Calculated properties

BaIn₂Sb [P4mm]
functional: vdW-DF3-opt2
DOS near E_F (about ±0.4 eV): 0.304 states/eV per atom

UAgCu₄ [F4̄3m], substitutional In on the Ag site (In_Ag), In doping level: 25%
functional: hybrid DFT (HSE06)
remark: not the ground state
DOS near E_F (about ±0.4 eV): 0.422 states/eV per atom
spin polarization ratio near the Fermi energy: 8.97 %
net magnetic moment of the simulation cell (spin only): 12.43 μB
maximum spin magnetic moment on a single atom: 2.611 μB

La₃CSb [P6₃/mmc]
functional: v2-sregTM
DOS near E_F (about ±0.4 eV): 0.815 states/eV per atom

BaSrPt [P3m1]
functional: DFT (r2SCAN)
DOS near E_F (about ±0.4 eV): 0.468 states/eV per atom

Ti₆P₂O [C2/m]
functional: mBEEF
DOS near E_F (about ±0.4 eV): 0.629 states/eV per atom

V₃Cu₂ [I4/mmm], substitutional Pd on the Cu site (Pd_Cu), substituted fraction x = 1/10
functional: r2SCAN+rVV10
DOS near E_F (about ±0.4 eV): 0.744 states/eV per atom

HfNb₇C₆Si₂ [P3m1]
functional: WC
DOS near E_F (about ±0.4 eV): 0.400 states/eV per atom

In₄Al₂N₅As [Cm], neutral In-on-Al antisite (In_Al) (3-fold site), 36-atom simulation cell
functional: hybrid DFT (HSE06)
DOS near E_F (about ±0.4 eV): 0.052 states/eV per atom

ordered Hf₀.₅Zr₀.₅Ga₃ [P4/mmm], neutral Hf-on-Ga antisite (Hf_Ga) (next to 8 Ga and 4 Zr), 32-atom simulation cell
functional: DFT (PBEsol)
DOS near E_F (about ±0.4 eV): 0.379 states/eV per atom

TaMo₃Se₈ [Pm], substitutional Fe on the Mo site (Fe_Mo) (site 3 of 3), substituted fraction x = 1/6
functional: BEEF-vdW
DOS near E_F (about ±0.4 eV): 0.179 states/eV per atom

Mg₅Pd₆Sn [P2/m], substitutional Li on the Pd site (Li_Pd) (next to 7 Mg, 6 Pd and 1 Sn), substituted fraction x = 1/12
functional: hybrid DFT (HSE06)
DOS near E_F (about ±0.4 eV): 0.305 states/eV per atom

Cu6Zn5Ge [P2/m], neutral Cu vacancy (next to 4 Cu, 2 Ge and 6 Zn), 24-atom cell
functional: r2SCAN+SOC
DOS near E_F (about ±0.4 eV): 0.251 states/eV per atom

dititanium carbide [I4₁/amd], substitutional Na on the Ti site (Na_Ti), substituted fraction x = 1/16
functional: DFT (r2SCAN)
DOS near E_F (about ±0.4 eV): 0.584 states/eV per atom

Hf₂NbCN₂ [I4mm], substitutional Ti on the Hf site (Ti_Hf) (next to 4 C and 2 N), substituted fraction x = 1/10
functional: SCAN
DOS near E_F (about ±0.4 eV): 0.302 states/eV per atom

Zr₂TiAl₃ [P6₃/mmc], neutral Zr-on-Al antisite (Zr_Al), 36-atom simulation cell
functional: hybrid DFT (HSE06)
remark: doubtful: the average over energy may be far from the value at the Fermi level itself, and can even change the other way
DOS near E_F (about ±0.4 eV): 0.617 states/eV per atom

CuZrP2 [P4/nmm], Au substituting for Cu, 1 in 8
functional: vdW-DF3-opt1
DOS near E_F (about ±0.4 eV): 0.299 states/eV per atom